Compound & Case & Theory & Remark & Result \\
\hline
4-layer WSe$_{2}$ with AbA BcB CbC BaB stacking & stacking listed bottom to top, anions in uppercase & DFT-LDA & not checked against measurements & site-averaged electrostatic potential difference φ_2 − φ_1 (layers indexed bottom to top) -50.6 mV; site-averaged electrostatic potential difference φ_3 − φ_2 (layers indexed bottom to top) -2.4 mV; site-averaged electrostatic potential difference φ_4 − φ_3 (layers indexed bottom to top) -76.7 mV \\
3-monolayer-thick WS$_{2}$ film stacked AbA/BcB/CbC from bottom to top & stacking listed bottom to top, anions in uppercase & DFT-LDA & not checked against measurements & site-averaged electrostatic potential difference φ_2 − φ_1 (layers indexed bottom to top) -66.5 mV; site-averaged electrostatic potential difference φ_3 − φ_2 (layers indexed bottom to top) -13.0 mV \\